Computed values

Calculations on the (100) surface plane of orthorhombic LiVO(PO4) (terminated by O over O, 2 Li and O, from the bulk band edges) with r2SCAN+U yield an electron affinity of 4.57 eV.
With r2SCAN with HSE06 band edges, we obtain for O_i in lanthanum zinc palladium oxide (La2ZnPdO6) [P21/c] (in equilibrium with the host's decomposition products) (remark: further charges may be stable) a formation energy ΔE_f with the Fermi level at the center of the bandgap of 2.67 eV.
With r2SCAN+rVV10 with HSE06 band edges, we obtain for Y_Mo in molybdenite (MoS2) [P63/mmc] (in the growth regime where the defect forms most readily) (remark: further charges may be stable) a formation energy (charge +1, Fermi level at VBM) of 4.69 eV, a formation energy (charge 0, Fermi level at VBM) of 3.98 eV and a formation energy (charge -1, Fermi level at VBM) of 4.13 eV.
Calculations on P_Ge in chalcopyrite ZnGeP2 (in the growth regime where the defect forms most readily) with r2SCAN with HSE06 band edges yield a formation energy (charge +1, Fermi level at VBM) of -0.09 eV, a formation energy (charge 0, Fermi level at VBM) of 1.40 eV and a formation energy (charge -1, Fermi level at VBM) of 3.09 eV.